DFT results

initially bare wurtzite ZnO(10-10), then modified (O replaced by 2 F: 0.7 per nm²), recoil ejection of ZnF from the surface, kick along the outward normal to the group ZnF as a whole with ligands that it shared with its neighbours, which has 2 Zn-O, 1 Zn-F and 1 F-Zn bonds to the surface and whose Zn lies 1.36 Å below the highest atom, 1.34 nm² cell at 0 K, one trajectory after a recoil of 8.314 eV
functional: r²SCAN molecular dynamics
maximum pull-back force F_max(ZnF): 3.76 eV/Å
upward displacement of the ZnF at maximum restoring force: 0.840 Å
ZnF desorption angle, measured from the normal as it comes clear: 14 degrees
tangential translational energy of the ZnF fragment as it breaks free of the surface: 0.04 eV
rovibrational kinetic energy of ZnF as it clears the surface: 0.29 eV
slab KE as the ZnF fragment clears the surface: 1.30 eV